Simulation summary

| Compound | Space group | System | Theory | Energy of formation [eV] |
|---|---|---|---|---|
| WMo3Se5Te3 | #6 | neutral Mo vacancy (site 2 of 3), 24-atom simulation cell, with respect to the elemental phases | rVV10 | 3.21 |